2H-CuAlO2 in P63/mmc, Ru substituting for Al, 25% Ru | PBEsol+DMFT | maximum PM-phase persistent d-shell moment: 0.371 μB | maximum short-time (τ = 0) d-shell moment: 1.361 μB
kesterite-type Cu2GeTe4Zn, Ag substituting for Zn (AgZn), on 1 of 5 sublattice sites | r2SCAN | a: 6.027 Å | unit cell dimension c: 12.02 Å | mean dopant–neighbour distance over the 4 closest atoms: 2.722 Å | relative change in volume per atom: 0.395 %
InK2O4Tl in P2/m, Zn substituting for In (ZnIn), on 1 of 4 sublattice sites | r2SCAN | total magnetic moment per cell: 1 μB | largest atomic spin magnetic moment: 0.193 μB
C2Hf4N3Ti in Immm, (010) surface plane, 9.0 Å slab | r2SCAN | workfunction: 2.75 eV
F6NiPd in R-3, (11-20) surface plane, 7.4 Å slab | r²SCAN+rVV10 | net magnetization: 0.25 μB per atom
Ag2Al2Y in P4/nmm, (110) surface plane, 8.5 Å slab | r2SCAN | workfunction: 4.16 eV
Pt3S3Se7Sn2 in P3m1, neutral native Pt interstitial (Pt_i), 45-atom supercell, referenced to the pure elements | r²SCAN+rVV10 (remark: doubtful: the cells may differ in a second way, such as a distortion that only some of them made, so their differences needn't come from the stated change) | formation energy E_f: 1.08 eV
Br2Cl2CuRb2 in Cmce, (001) surface plane, 7.1 Å slab | r2SCAN | VBM depth below vacuum: 6.39 eV